At the r2SCAN level, CuGaZn in #129 shows a formation energy per atom of -0.01 eV per atom.
According to PET-OMat-S (machine-learned potential), KRb3Sr4Bi2As2 in Imm2 has a formation energy per atom of -0.71 eV per atom.
According to PBEsol, MoNiAl2 in Fm-3m has a formation energy per atom of -0.21 eV per atom.
According to LDA, SnPb3Se2Te2 in Fmm2 (remark: doubtful: it includes the strain energy of another functional's geometry) has a formation energy per atom of -0.35 eV per atom.
At the rVV10 level, HfWS$_2$Te$_2$ in #187 shows a formation energy per atom of -0.73 eV per atom.
According to PET-OMat-S (machine-learned potential), MnFeZnAl$_3$ in #139 (remark: doubtful: it relaxed to a cell whose proportions differ from the given one's by over 8%) has a formation energy per atom of -0.18 eV per atom.
According to r2SCAN+SOC, Al3P2Sb in Cm has a formation energy per atom of -0.52 eV per atom.
At the PBEsol level, Ca$_2$Pd$_3$Al in #166 shows a formation energy per atom of -0.80 eV per atom.
According to PBEsol, Fe2Pt2Al in C2/m has a formation energy per atom of -0.40 eV per atom.
At the MACE-MPA-0 (machine-learned potential) level, Sr2PtZn3 in R-3m shows a formation energy per atom of -0.38 eV per atom.
At the r2SCAN level, ordered In$_{0.5}$Al$_{0.25}$Ga$_{0.25}$Se in #1 shows a formation energy per atom of -0.69 eV per atom.
At the rSCAN level, ZrPtZn$_2$ in #216 (remark: doubtful: it includes the strain energy of another functional's geometry) shows a formation energy per atom of -0.64 eV per atom.
At the PBEsol level, LiLuPdSn in F-43m shows a formation energy per atom of -0.81 eV per atom.
According to PBEsol, Sr$_2$ScNbO$_6$ in #225 has a formation energy per atom of -3.22 eV per atom.
According to r2SCAN+SOC, ordered ZnS$_{0.75}$Te$_{0.25}$ in #160 has a formation energy per atom of -0.82 eV per atom.
At the SCAN level, Fr2CuAgO4 in Amm2 (remark: doubtful: it includes the strain energy of another functional's geometry) shows a formation energy per atom of -0.98 eV per atom.
According to LDA, AuSbS$_2$ in #62 has a formation energy per atom of -0.15 eV per atom.
According to HSE06, ZrIrLiAl in #216 has a formation energy per atom of -0.84 eV per atom.
According to MACE-MPA-0 (machine-learned potential), Hg2Al in P63mc has a formation energy per atom of 0.14 eV per atom.
According to HSE06, wurtzite boron monophosphide in #186 (remark: doubtful: it includes the strain energy of another functional's geometry) has a formation energy per atom of -0.48 eV per atom. In experiments on BP (cubic, F-43m), the formation enthalpy is -0.5985 eV/atom (298 K).
According to HSE06, LaCuAl$_6$ in #123 (remark: doubtful: it includes the strain energy of another functional's geometry) has a formation energy per atom of -0.34 eV per atom.
At the BEEF-vdW level, SrIr$_2$In$_2$ in #139 shows a formation energy per atom of -0.31 eV per atom.
According to PBEsol, BaCaZnAs2 in Cmc21 has a formation energy per atom of -1.01 eV per atom.
According to RPA@r2SCAN, YAlSi in #187 has a formation energy per atom of -0.67 eV per atom.